First-principles data

Within HSE06, CrZn12 (space group #204) (remark: not the ground state) is found to have a DOS near EF (about ±0.4 eV) of 0.287 states/eV per atom, a spin polarisation in the vicinity of the Fermi level of 2.19 % and a largest on-site spin moment of 3.767 μ_B.

Within PBEsol, Y3Tl (space group #221) (biaxially strained by +1.5% in the (111) plane) is found to have a DOS near EF (about ±0.2 eV) of 1.448 states/eV per atom, an average Fermi velocity of 2.314 10⁵ m/s, a ΔE vs. the undeformed cell of 4.031 meV per atom and a mean in-plane normal stress in the tension-positive convention of 1.459 GPa.